Simulation summary

formula & case & theory & remark & result \\
\hline
w-AlN:Y with Y at 25% of cation sites & zero stress, one Al$_{36}$Y$_{12}$N$_{48}$ SQS supercell, coherent switching path through the planar layered-hexagonal structure & r²SCAN+rVV10 & this method missed its lab check; real films switch at far lower fields & intrinsic coercive field for forward switching, from the steepest slope of the energy path 27.2 MV/cm; intrinsic coercive field from the maximum slope of the switching path, backward 24.8 MV/cm \\
NH$_{3}$ on Si-terminated tetragonal MoSi$_{2}$(112) & - & rev-vdW-DF2 & this method missed its lab check & adsorption energy, with more negative values meaning stronger binding -0.94 eV \\